Computed values

a-InGaZnO4 at a low density of 5.24 g/cm³, O atom (bonded to 1 In, 1 Ga and 1 Zn; 3.86 Å from the defect) at interstitial H (charge -1; as a hydroxyl; nearest metals Ga at 2.5 Å, In at 2.6 Å, In at 2.8 Å, In at 2.8 Å and In at 3.1 Å)
functional: HSE06 on r2SCAN geometries
remark: such values missed their lab check; a learned potential made the glass; metals trap two of the electrons, and in HSE06 such forms are almost never as stable as charge +1; the sign means little, as η is near 1
NQCC C_Q for ¹⁷O: 5.15 MHz